DFT results

Crystal	Space group	System	Method	Remark	Result
rhombohedral VBaF6	R-3m	In atom occupying a vanadium lattice site (In_V), 12.5% In substitution	r2SCAN+D3(BJ)-ATM	-	net magnetic moment of the simulation cell (spin only) 6 μ_B; largest atomic spin magnetic moment 0.733 μ_B
Sc2AlN	P63/mmc	C substituting for N, 25% C	DFT-PBEsol	-	average DOS within approximately ±0.4 eV of the Fermi level 0.604 states/eV per atom
MgV2O6	C2/c	(001) surface, 5.4 Å film	SevenNet-l3i5 (machine-learned potential)	-	γ_surf 0.64 J m-2
SrAg2SeTe	P3m1	(11-20) surface, 9.0 Å film	DFT-r2SCAN	-	γ_surf 0.42 J m-2
hexagonal ordered Mg0.625Zn0.375	P63/mcm	neutral H interstitial defect (H_i), 32-atom simulation cell	r2SCAN-L	-	average DOS within approximately ±0.4 eV of the Fermi level 0.330 states/eV per atom
trigonal ordered Cd0.5Hg0.5Te	P3m1	Ag atom occupying a Hg lattice site (Ag_Hg), substitution level 1/9	DFT-PBEsol	-	theoretical ε(lowest unoccupied) − ε(highest occupied) 0.000 eV
hexagonal GaZr6Sb2	P-62m	-	DFT-PBEsol	-	c33 164.9 GPa; c44 73.07 GPa; ω_max(Γ) of the simulation cell 270.4 cm^-1; Poisson's ratio (Voigt–Reuss–Hill average) 0.280; polycrystalline longitudinal sound velocity 5.259 km/s; S-wave velocity of the polycrystalline material 2.905 km/s
orthorhombic PtSnS2Te2	Imm2	Bi atom occupying a Te lattice site (Bi_Te) (next to 2 Pt and 1 Sn), substitution level 1/8	DFT-r2SCAN	-	average DOS within approximately ±0.4 eV of the Fermi level 0.231 states/eV per atom
fergusonite YNbO4	C2/c	Re substituting for Y, 1 in 8	DFT-PBEsol	-	net magnetic moment of the simulation cell (spin only) 2 μ_B
rhombohedral ordered Sn1.5Si2.5GeC3	R3m	-	DFT (LDA)	doubtful: it includes the strain energy of another functional's geometry	ΔEf 0.40 eV atom⁻¹
NbIr3	Pm-3m	Bi substituting for Ir, 1 in 24	AM05	doubtful: it includes the strain energy of another functional's geometry	substitution energy E_sub 3.20 eV
(010)-oriented monoclinic VNbTa3 surface	C2/m	6.8 Å slab	DFT-HSE06	-	theoretical band-gap energy 0.00 eV
orthorhombic AlPd2Sr	Pmmn	-	DFT (LDA)	-	volume 20.8 Å^3/atom
monoclinic Ir6Co2RhTi3	P2/m	-	DFT-PBEsol	doubtful: two programs disagree under PBEsol	average DOS within approximately ±0.4 eV of the Fermi level 0.882 states/eV per atom
tetragonal Zn3AuAgRh	I4/mmm	-	BEEF-vdW	-	ΔEf -0.24 eV atom⁻¹
monoclinic RbGeFBr2	P21/m	neutral Br vacancy defect (Vac_Br), 40-atom simulation cell	DFT-PBEsol	-	net magnetic moment of the simulation cell (spin only) 1 μ_B